Computed values

[DFT (r2SCAN)] non-crystalline In-Ga oxide of metal composition In:Ga = 1:1, In atom (with a share of the trapped electrons; neighbours O at 2.07, 2.25, 2.27 and 2.30 Å; nearest metal In at 2.75 Å; 1.87 Å from the defect) at an O vacancy with one H 2.5 Å away (charge -1; as H on metal; the missing O was bonded to 3 In; the metals nearest to the vacant site are In at 1.6 Å, In at 1.9 Å, In at 2.2 Å, Ga at 3.2 Å and In at 3.5 Å) (remark: such values missed their lab check, which had only other elements; a learned potential made the glass; metals trap two of the electrons, and in HSE06 such forms are almost never as stable as charge +1): indium-115 quadrupolar coupling C_Q = -390 MHz, quadrupole asymmetry parameter η = 0.52
[HSE06 on r2SCAN geometries] amorphous In-Ga oxide (In:Ga = 2:1), In atom (bonded to 5 O; 3.43 Å from the defect) at an O vacancy holding one H (charge -1; as H on metal; the missing O was bonded to 2 In and 1 Ga; nearest metals In at 1.9 Å, In at 2.0 Å, Ga at 2.8 Å, In at 3.4 Å and In at 3.4 Å) (remark: such values missed their lab check, which had only other elements; a learned potential made the glass; it may ionize in a larger cell; metals trap two of the electrons, and in HSE06 such forms are almost never as stable as charge +1; includes a lasting rearrangement of the glass): indium-115 quadrupolar coupling C_Q = -287 MHz